At the B3LYP-D4/C-PCM level, the aqueous SiF₃-OSiH₃ + HF reaction (Si–O cleavage, SiO₂ cluster model) (2 further explicit waters, etchant at 1 mol/L, associative path) (remark: this method missed its lab check) shows a Gibbs free energy at 25 °C of the upper point relative to the lower point (points taken from the ωB97M-V barrier) of 53.5 kJ/mol.

At the rev-vdW-DF2 level, Al(CH3CH(CH2)CH3)I2 adsorbed on Al/Cu-terminated θ-CuAl2(101) (remark: this method missed its lab check on binding energies; some starts fell apart, so it may be short-lived) shows a ΔG_ads (harmonic approximation, 200 °C, 10 Pa) of -0.53 eV, a ΔG_ads (harmonic approximation, 300 °C, 10 Pa) of -0.25 eV and a ΔG_ads (harmonic approximation, 400 °C, 10 Pa) of 0.03 eV.

According to r²SCAN, a Zn atom (bonded to 4 O; 3.30 Å from the defect) at an O vacancy with one H 3.4 Å away (charge -1; as H on metal; the missing O was bonded to 2 Ga and 2 Zn; the metals nearest to the vacant site are Zn at 1.3 Å, Zn at 1.6 Å, Ga at 2.3 Å, In at 2.8 Å and Ga at 3.2 Å) in a-InGaZnO₄ (cooling rate 3 K/ps) (remark: such values missed their lab check; a learned potential made the glass; it may ionize in a larger cell; metals trap two of the electrons, and in HSE06 such forms are almost never as stable as charge +1) has a ⁶⁷Zn quadrupolar coupling constant C_Q of -14.3 MHz and a quadrupolar asymmetry of 0.68.

According to transition-state theory on ωB97M-V//r2SCAN+rVV10, the reaction Al(CH3)2* → AlCH3* + CH3* (decomposition of an adsorbed fragment; the group's CH3 moves to a surface Ga atom that is bonded to its site, and its Al atom bonds to a surface Ga atom that is bonded to its site) at two bonded surface atoms (Ga-CH3 and Sb-Al(CH3)2) on otherwise clean (110)-oriented GaSb surface (1.58 nm² cell) (remark: r2SCAN+rVV10 missed its lab check on barriers; the surface rearranged as it relaxed) has a decadic logarithm of the kinetic constant in 1/s from the starting configuration of the reaction path at 400 °C of 7.6, a decadic logarithm of the kinetic constant in 1/s from the starting configuration of the reaction path at 550 °C of 8.4 and a decadic logarithm of the kinetic constant in 1/s from the starting configuration of the reaction path at 700 °C of 9.0.